ThNiIn (P-62m): calculated and measured properties

Lattice constant a
- calculated, r2SCAN: 7.321 Å
- experiment: 7.367 Å (Fe2P type, along a)

Lattice constant c
- calculated, r2SCAN: 4.154 Å
- experiment: 4.117 Å (Fe2P type, along c)